crystal & case & method & remark & defect-induced C 1s BE shift in the initial-state approximation (one atom, 1.1 Å from the defect center) [eV] & defect-induced Si 2p BE shift in the initial-state approximation (one atom, 2.0 Å from the defect center) [eV] & average initial-state Si 2p BE shift due to the defect for 3 atoms 2.4 Å from its center [eV] & defect-induced N 1s BE shift in the initial-state approximation (one atom, 2.5 Å from the defect center) [eV] & defect-induced C 1s BE shift without final-state effects (one atom 2.5 Å from the defect center, lower signed value of the 2 site types there) [eV] & defect-induced C 1s core-level binding energy shift (initial-state approximation, single atom at 2.5 Å from the defect centre, higher-valued of 2 groups there) [eV] \\
\hline
nitrided SiO₂ layer on the basal faces of 4H-SiC & interstitial H (charge +1; 2.3 Å into the 4H-SiC from the interface at the C face (000-1) of 4H-SiC; nearest its centre are H at 0.0 Å, C at 1.1 Å and Si at 2.0 Å) in a stack & PBEsol on HSE06 geometries & atoms' shifts narrowly missed their lab check; one small model of the interface & 0.13 & 1.52 & 0.12 & 0.86 & 0.61 & 0.67 \\